*Si2H6 → *SiH3SiH2 + *H on Mo(110) predosed with oxygen to 10.7 atoms nm⁻², in-plane cell area 1.12 nm²; optB88-vdW//rev-vdW-DF2 (remark: the same calculation in rev-vdW-DF2 missed its lab check on clean surfaces' barriers; the layer has a lower arrangement that the search missed; the barrier may be too low, as DFT didn't follow the whole path; any barrier to entering the layer is left out); transition-state level on the energy profile, with the gas-phase reactant as zero: -0.58 eV
reaction Ru(acac)2(CO)2* → Ru(acac)(CO)2* + acac* on Ru(0001) precovered with 1.3 acac per nm², 1.59 nm² cell, acac: acetylacetonate; RPBE//rev-vdW-DF2 (remark: the barrier may be too high, as the path starts above the reactants' lowest state; any barrier to entering the layer is left out; the saddle is mainly another motion than the bond's breaking); transition-state level on the energy profile, with the gas-phase reactant as zero: 1.64 eV